Simulation summary

An Au-for-vanadium substitution in scheelite-type yttrium orthovanadate (1 in 4) was studied in SCAN+rVV10, where its total magnetic moment per cell equals 1.998 μ_B and its highest spin moment of any atom equals 0.506 μ_B.
Within BEEF-vdW, an In-for-Ge substitution (site 2 of 3) in tetragonal La₂PdAu₃Ge₄ (space group P-4m2) (1 in 16) (remark: doubtful: it includes the strain energy of another functional's geometry) is found to have an energy of substitution of -0.03 eV.
A Pd-for-Si substitution (site 3 of 3) in orthorhombic barium disilicide (BaSi₂) (space group Pnma) (1 in 16) was studied in mBEEF, where its theoretical largest Eg near the Fermi energy equals 0.514 eV and its theoretical E_gap (HOMO-LUMO) equals 0.095 eV. When undoped BaSi2 (orthorhombic, BaSi2 type, Pnma) is measured, the band gap is 1.3 eV (300 K, indirect; one of two listed values).
Ge substituting for Sn (site 2 of 2) in Sn2PtS3Se3 (space group P3m1) (1 in 8) was studied in HSE06+D3(BJ), where its energy of substitution equals 0.85 eV.
Within PBEsol, a S-for-P substitution in hexagonal W₂Fe₃P (space group P6₃/mmc) (1 in 6) is found to have a density of states N(E) averaged over approximately EF ± 0.4 eV of 1.233 states/eV per atom, a degree of spin polarisation around EF of -20.07 %, a total magnetic moment per cell of 9.628 μ_B and a highest spin moment of any atom of 0.630 μ_B.
Within PBEsol+D3, the (100) surface of AgHg2AlSe4 (space group I-42m) (6.0 Å film) is found to have an electron affinity χ of 4.02 eV.
The (110) surface of cubic NaSrAs (space group F-43m) (12.6 Å film) was studied in HSE06, where its theoretical smallest direct gap equals 1.516 eV.
An Au-for-Ni substitution (site 2 of 2) in tetragonal Ni₂AgCuIn₈ (space group P422) (1 in 4) was studied in r²SCAN, where its energy of substitution equals -0.14 eV.
monoclinic ZrPt₄S₅Se₅ (space group Cm) was studied in SevenNet-l3i5+D3(BJ) (machine-learned potential), where its E_form equals -0.62 eV atom⁻¹.
A neutral In antisite on the Ca site in rhombohedral CaIn₂TiO₆ (space group R3) (40-atom cell, from the pure elements) was studied in r²SCAN, where its formation energy E_f equals 4.49 eV.
Within rMS-RPBEl, a Pd-for-Ru substitution in rhombohedral VRuCoSi₃ (space group R3m) (1 in 4) (remark: doubtful: it includes the strain energy of another functional's geometry) is found to have an energy of substitution of -0.05 eV.
The (110) surface of cotunnite (PbCl2) (space group Pnma) (7.2 Å film) was studied in r²SCAN, where its γ_surf equals 0.25 J m-2.
Within r²SCAN, trigonal TiCo₂P₂ (space group P-3m1) is found to have an a-axis lattice constant of 3.593 Å, a length of lattice vector c of 5.732 Å, a mass per unit volume of 5.900 g/cm³, a mean nearest-neighbour (NN) spacing of 2.231 Å and a separation of the closest pair of atoms of 2.151 Å.
The (100) surface of tetragonal VMn₂Al₅ (space group I4/mmm) (9.5 Å film) was studied in BEEF-vdW, where its net magnetization equals 0.67 μ_B/atom.
Within r²SCAN, monoclinic In₃Ga₃PAs₅ (space group Pm) is found to have an a-axis lattice constant of 5.862 Å, a b lattice parameter of 4.133 Å and a length of lattice vector c of 12.40 Å.
Within r²SCAN+rVV10, a Li-for-Ga substitution in Mo₂GaC MAX phase (1 in 8) is found to have a density of states N(E) averaged over approximately EF ± 0.4 eV of 0.510 states/eV per atom.
hexagonal Sc₂TeSe (space group P-6m2) was studied in PET-OMat-S (machine-learned potential), where its frequency of the lowest Γ-point optical mode (negative values denote imaginary frequencies) equals 127.5 cm-1.
Within r²SCAN, Au4Ag2Sn3 (space group C2/m) is found to have a mean Sn–neighbor distance (11 nearest neighbors) of 3.052 Å.
A Mo-for-Mn substitution in full-Heusler MnCo₂Ge (1 in 8) was studied in r²SCAN, where its a-axis lattice constant equals 5.717 Å, its average distance from the dopant site to its 8 nearest neighbors equals 2.467 Å and its relative change in volume per atom equals 1.698 %.
The (11-20) surface of BaSrPtGe (space group R3m) (11.0 Å film) was studied in HSE06, where its density of states N(E) averaged over approximately EF ± 0.2 eV equals 0.653 states/eV per atom.
Within PBEsol, Cd substituting for In in Cu2InAlSe4 (space group I-42m) (1 in 4) is found to have a theoretical E_gap (HOMO-LUMO) of 0.000 eV.
Within r²SCAN, a neutral P vacancy (next to 2 Mo, 1 P and 2 W) in monoclinic W₂Mo₂P₅As₃ (space group Cm) (36-atom cell) is found to have a density of states N(E) averaged over approximately EF ± 0.4 eV of 0.336 states/eV per atom.
The (010) surface of W2MoVO8 (space group Cmmm) (6.8 Å film) was studied in PBEsol, where its net magnetization equals 0.06 μ_B/atom.
A Cu-for-Ru substitution in tetragonal YRu₂Ga₂C (space group P4/mmm) (1 in 8) was studied in HSE06, where its energy of substitution equals 1.91 eV.